First-principles data

Compound	System	Functional	Remark	ECN(Sc)	Mean bond length at Sc sites [Å]	ECN(Hf)	Mean bond length at Hf sites [Å]	ECN(Zr)	Mean bond length at Zr sites [Å]
Hf₀.₅Zr₀.₅O₂ in the tetragonal P42/nmc structure with Sc replacing 6.25% of the cations, charge-balanced by vacancies on 1.56% of the O sites	in-plane lattice fixed to the polar phase's (111) plane at +1% biaxial strain, most stable orientation of this phase, one Hf₁₅Zr₁₅Sc₂O₆₃ special quasirandom structure	r2SCAN+rVV10	the tetragonal cell is distorted, and is tetragonal only on average	6.2	2.143	6.4	2.125	6.6	2.151